First-principles data

Within TASK, NaCaLuF6 (sodium calcium lutetium fluoride) (P3, No. 143) is found to have an effective mass of electrons of 1.53 m_0.
Within DFT-LDA, AlBN2 (P-4m2) is found to have an effective mass of electrons of 0.42 m_0.
Within r2SCAN meta-GGA, Ba4HIN2 (R-3m, No. 166) is found to have an effective mass of electrons of 0.75 m_0.
B2MgS3Se (Cm, No. 8) was studied in r2SCAN meta-GGA, where its effective mass of electrons equals 0.59 m_0.
Within BLYP, Li6PO5F (F-43m) is found to have an effective mass of electrons of 0.68 m_0.
Be4Zn3CdSe8 (P1) was studied in r2SCAN meta-GGA, where its effective mass of electrons equals 0.20 m_0.
Within r2SCAN meta-GGA, YAgSSe (P21) is found to have an effective mass of electrons of 0.43 m_0.
Rb4TlBr5 (rubidium thallium bromide) (I4, No. 79) was studied in DFT-LDA (remark: doubtful), where its effective mass of electrons equals 0.55 m_0.